1. Ta4HfBa3O15 in Pc: r2SCAN shifted to the HSE06 gap onset of direct absorption at 1 per μm 4.73 eV, calculated onset above band gap 0.86 eV, onset of direct absorption at 10 per μm 5.09 eV, direct absorption at 589 nm 0.00 per μm, efficiency of an ideal solar cell 0.5 μm thick by direct absorption 0.0 %
2. TaCaK5P4 in Cc: r2SCAN+rVV10 hole mass (at 2° from c) 2.6 m_e, hole mass (at 2° from the normal to the bc plane) 9.1 m_e, hole mass (along b) 13 m_e
3. double perovskite CuCs2SbCl6: r2SCAN+rVV10 electrons per atom (filled shells, Sb 5p) 2.0, electrons per atom (filled shells, Cl 3p) 5.6, band centre from the valence band top (filled shells, Cl 3p) -3.98 eV
4. MnLiK2O4 in C2/m: r2SCAN+U formation energy -1.89 eV/atom